First-principles data

| Compound | Space group | Case | Method | Result |
|---|---|---|---|---|
| tetragonal Y2TeSe3 | P-4m2 | - | PBEsol | near-Fermi-level density of states (DOS, window half-width ≈ 0.4 eV) 0.182 states/eV per atom; max. Γ phonon freq. (computed cell) 206.6 cm-1; mixing energy relative to YTe2 and YSe2 in the P4/nmm structure 15.96 meV/atom |
| tetragonal Mo2RuIr5Al4 | I4/mmm | -0.8% [100] uniaxial strain | BEEF-vdW | near-Fermi-level density of states (DOS, window half-width ≈ 0.4 eV) 0.330 states/eV per atom |